scalar-relativistic r2SCAN gives a neutral Al atom interacting with a neutral Kr atom in vacuum (putative electronic ground state) an E(HOMO) at a distance of 1.1 Å of -2.38 eV, an E(HOMO) at a distance of 1.2 Å of -2.31 eV, an E(HOMO) at a distance of 1.3 Å of -2.31 eV, an E(HOMO) at a distance of 1.4 Å of -2.36 eV, an E(HOMO) at a distance of 1.5 Å of -2.43 eV and an E(HOMO) at a distance of 1.6 Å of -2.51 eV. B2GP-PLYP-D3(BJ)//ωB97X-D3(BJ) predicts that gaseous ZrF4(PH3) (name: tetrafluoro(phosphine)zirconium) (remark: not checked against measurements) has a vertical ionization potential of 11.58 eV, an IP_ad (cation is a complex of weakly interacting fragments) of 9.69 eV, an adiabatic electron affinity of 0.28 eV and an E(neutral) − E(anion) at the anion's equilibrium geometry of 1.21 eV.